- shorted FeCAP made of (001)-oriented Pca21 Hf0.5Zr0.5O2 and (100)-oriented, oxygen-terminated RuO2 electrodes, 8 cation planes thick, ordered alloy, rutile RuO2 strained to fit the film, abrupt single-domain model, polarization counted from cubic fluorite, with 1 O removed for each outermost cation at its top interface, polarized away from the top interface, at the interface that the polarization points away from: r2SCAN+rVV10 (remark: not checked against measurements; an electrode reconstructed; the film reconstructed here) areal number density of film Zr to electrode O contacts 8.8 per nm², min. contact length (film Zr to electrode O) 2.01 Å, average Zr(film)–O(electrode) contact distance 2.17 Å, areal number density of film Hf to electrode O contacts 7.6 per nm², min. contact length (film Hf to electrode O) 2.04 Å, average Hf(film)–O(electrode) contact distance 2.06 Å